AlGa2N3 in Cm was studied in SevenNet-l3i5 (machine-learned potential), where its relative energy vs. Cc ordering equals 2.443 meV atom⁻¹. MgZn3O4 in Cm was studied in PBEsol, where its relative energy vs. Cc ordering equals -0.548 meV atom⁻¹.